DFT results

compound; space group; system; theory; remark; result
rhombohedral AlCaCu₂; R3̄m; -; DFT (r2SCAN); -; formation energy per atom -0.3 eV per atom
cubic Mo₃Zr; Fm3̄m; in the TiMo₃ lattice; PET-OMat-S (machine-learned potential); -; "longitudinal wave velocity of the polycrystalline aggregate 6.189 km/s; aggregate shear-wave velocity V_S 2.837 km/s; Debye temperature Θ_D from the average sound velocity 380.1 K"
trigonal As₂Bi₄Te₃; P3̄m1; -; MS2; doubtful: it includes the strain energy of another functional's geometry; formation energy per atom -0.1 eV per atom
orthorhombic Ga₃SnY₄; Pmm2; -; optPBE-vdW; -; formation energy per atom -0.7 eV per atom
tetragonal AgAuH₆Rb₂; I4/mmm; -; DFT (r2SCAN); -; bulk modulus B_0 16 GPa
NiCo2Ga3; P4/mmm; -; MS1; -; D(E) averaged from about 0.2 eV below to about 0.2 eV above E_F 0.314 states/eV per atom
trigonal Br₄I₂Sn₃; P3̄m1; -; DFT (LDA); doubtful; hole conductivity effective mass (directional harmonic mean) 1.381 m₀
LaAsS; Pnma; -; PET-MAD-S 1.6 (machine-learned potential); -; cell volume per atom 24 A^3/atom
tetragonal O₈Si₃Zr; P4̄2m; -; GW (G0W0@HSE06); -; theoretical band gap 6.5 eV
trigonal MoSe₃Te₃W₂; P3m1; under 3 GPa; hybrid DFT (HSE06); -; theoretical band gap 0.0 eV
Rh4Pt; R-3m; -; DFT (r2SCAN); -; theoretical band gap 0.0 eV
tetragonal Co₃MnNi₃Pt; P4mm; -; PET-OMat-S (machine-learned potential); -; cell volume per atom 12 A^3/atom
tetragonal germanium disulfide; P4₂/nmc; under 1 GPa; r2SCAN+D3(BJ); -; hole conductivity effective mass (directional harmonic mean) 1.139 m₀
hexagonal dimanganese nitride; P6₃/mmc; -; HISS; -; "D(E) averaged from about 0.2 eV below to about 0.2 eV above E_F 0.302 states/eV per atom; Hill shear modulus 210.7 GPa; Young's modulus (Voigt–Reuss–Hill average) 505.0 GPa; c11 540.7 GPa; c12 143.3 GPa; c13 100.2 GPa"
Ga3Al2P4As; R3m; -; SOGGA11; -; hole conductivity effective mass (directional harmonic mean) 0.238 m₀
MoCo2NiSi5; Cm; +0.5% uniaxial strain along [001]; DFT (PBEsol); -; "D(E) averaged from about 0.2 eV below to about 0.2 eV above E_F 0.169 states/eV per atom; ΔE vs. the undeformed cell 0.246 meV per atom; uniaxial stress σ (positive in tension) 1.198 GPa"